{"compound": "As₄CaNiPdSr", "space_group": "P1, no. 1", "system": "+1% [100] uniaxial strain", "method": "DFT (r2SCAN)", "calculated E_g [eV]": 0.0}